Calculated properties

- CsVO2(SeO3) (P21): DFT-r2SCAN ΔEf -1.9 eV/atom
- CaPtSn (Pnma): DFT-r2SCAN ΔEf -1.0 eV/atom
- NaTl2VO4 (Imm2): DFT-r2SCAN ΔEf -1.9 eV/atom
- Ba3NiO4 (Immm): r²SCAN+U+rVV10 ΔEf -2.4 eV/atom